## amorphous InGaZnO4 of low density (5.24 g/cm³), O atom (bonded to 1 In, 1 Ga and 1 Zn at 1.82 to 2.16 Å), defect-free, quenched sample 7
r2SCAN meta-GGA results
remark: such values missed their lab check; a learned potential made the glass
¹⁷O NMR quadrupolar coupling parameter C_Q: 3.87 MHz
EFG asymmetry parameter η: 0.54

## gaseous TeHCl
PBE0-D3(BJ) results
Te-H bond length (central atom to ligand): 1.661 Å
Te-Cl bond length (central atom to ligand): 2.332 Å
IAO atomic charge at the Te centre: 0.32 e
QTAIM atomic charge q(Te) at the central atom: 0.67 e

## amorphous Ga-Zn oxide (Ga:Zn = 1:2), Zn atom (bonded to 4 O; 3.71 Å from the defect) at an O vacancy holding one H (charge +1; as H on metal; the missing O was bonded to 2 Ga and 2 Zn; nearest metals Ga at 1.7 Å, Zn at 2.5 Å, Zn at 2.7 Å, Zn at 3.4 Å and Ga at 3.6 Å)
r2SCAN meta-GGA results
remark: not checked against measurements; a learned potential made the glass; includes a lasting rearrangement of the glass; without the cell's charged background, about 0.2 eV higher per unit of positive charge; with the core hole its sign may differ
Zn 1s BE shift (initial state only) vs. mean Zn BE of the defect-free film: -0.38 eV
initial-state contribution to the Zn 1s binding energy shift, referenced to the same atom with no defect present: -0.08 eV

## oxygen vacancy with adjacent nitrogen substitution (2 N for 2 O) close to the interface of amorphous SiO₂ on amorphous InGaZnO₄ (model 2), 3.2 Å deep in a-InGaZnO₄, measured from interface 1
HSE06 hybrid DFT results
remark: one site in one model
total spin magnetization in charge state 0: 0.00 μ_B

## WSi₂ (#139), Ta diffusion by exchange with a vacancy, on the W sublattice, in a pair with one W vacancy
RPBE on r2SCAN geometries results
remark: not checked against measurements; may not be converged with the cell's size; a structure wasn't relaxed in its final electronic state
E_b(solute–vacancy), with E_b > 0 for attraction: 0.02 eV

## bare Cu(111), tricarbonyl(trimethylenemethane)ruthenium adsorbed on a full inhibitor layer of iodoethane (bound by EtI → C2H5* + I*; 2.7 per nm²), less one molecule per cell,, 1.48 nm² cell, gas at 10 Pa
transition-state theory on r2SCAN+rVV10 results
remark: not checked against measurements; with estimated vibrations
log₁₀ of the equilibrium fractional surface coverage of the undissociated molecule at 250 °C, reactions excluded: -6.9

## V_O in amorphous In-Ga-O (In:Ga = 1:5 at. ratio), 180-atom cell, configuration 6
HSE06 (relaxed in HSE06) + transition-state theory with r2SCAN prefactors results
remark: a learned potential made the glass; not checked against measurements; corrected for the glass's own relaxation
lg(D / cm² s⁻¹) at 100 °C, Fermi level at E_C, with trapping at charge 0: -34.1
lg(D / cm² s⁻¹) at 200 °C, Fermi level at E_C, with trapping at charge 0: -27.0
lg(D / cm² s⁻¹) at 300 °C, Fermi level at E_C, with trapping at charge 0: -22.4
lg(D / cm² s⁻¹) at 400 °C, Fermi level at E_C, with trapping at charge 0: -19.1

## 4H-SiC (#186), As-O pair (As_Si–Oᵢ), 4H polytype, charge 0, spin 1/2, on the quasi-cubic site of Si, about C1 symmetry, nucleus: O with 1 C at 1.38 Å and 2 Si at 1.63 to 2.06 Å, part of the defect, 1.63 Å from the atom with the most spin
r2SCAN on HSE06 geometries results
remark: this charge is never the stable one; probably depends on the cell's size
¹⁷O quadrupole coupling constant: -9.05 MHz
site spin magnetisation (Voronoi-cell integration): 0.010 electrons

## non-crystalline Al₂O₃ with 7.2 surface OH groups per square nanometer, reaction O-H* + MoCl5 → O-MoCl4* + HCl at a full inhibitor layer of (dimethylamino)dimethyl(octyl)silane (bound by SiMe2(nOct)(NMe2) + H* → SiC10H23* + C2H7N; 2.7 per nm²), less one molecule per cell,, in-plane cell area 1.11 nm², pressure of the gas 10 Pa
transition-state theory on optB88-vdW//r2SCAN+rVV10 results
remark: not checked against measurements; energies may be too low, as the slab itself rearranged; one patch of a glass that a learned potential made; the slab has a lower form; with estimated vibrations
Arrhenius activation energy of the surface reaction starting from the adsorbed state at 400 °C: 0.74 eV
log10 of the forward rate constant from the adsorbed state (s⁻¹) at 400 °C: 5.4
log10 k_r (reverse reaction, k_r in s⁻¹) at 400 °C: 9.3
log10 of the reaction probability per impingement at T = 400 °C: -4.8

## bare monoclinic HfO2(-111), ordered monolayer of the sulfonic acid C4H10O3S (R-SO3H → RSO3* + H*, R = butyl, H* on a surface anion), 2.29 molecules per nm², 1 per cell
r2SCAN+rVV10 on rev-vdW-DF2 geometries results
remark: this kind of calculation missed its lab check; such changes were mostly too negative
surface-dipole contribution to the work function change on coating (vacuum-level step, no band bending): -1.32 eV

## SiO2, recoiling Si atom, α-quartz structure, bonded to 4 O, 180-atom cell at 0 K, kicked about 3° off the line of one of its bonds, towards that neighbour, 3° from pointing at a bonded neighbour, 109° from the c axis, on a line that passes 0.1 Å from the O atom 1.6 Å ahead, one trajectory after a recoil of 29.7 eV
HSE06 on r2SCAN geometries results
remark: not checked against measurements
stored defect energy after relaxation: 9.48 eV

## amorphous Ga-Zn oxide (Ga:Zn = 1:5), Ga atom (bonded to 4 O; 3.99 Å from the defect) at an O vacancy holding one H (charge -1; as H on metal; the missing O was bonded to 1 Ga and 3 Zn; nearest metals Zn at 1.4 Å, Zn at 1.9 Å, Zn at 2.0 Å, Ga at 2.3 Å and Zn at 3.3 Å)
r2SCAN meta-GGA results
remark: such values missed their lab check; a learned potential made the glass; it may ionize in a larger cell; metals trap two of the electrons, and in HSE06 such forms are almost never as stable as charge +1
⁷¹Ga quadrupole coupling constant (C_Q): 29.2 MHz
EFG asymmetry parameter η: 0.46